DFT results

r²SCAN+rVV10 gives SrCaPt (F4̄3m, #216) a mass per unit volume of 5.95 g/cm³, an energy relative to competing phases of 47 meV/atom, a cohesive energy of 4.12 eV/atom and a DOS at E_F of 0.16 per eV per atom.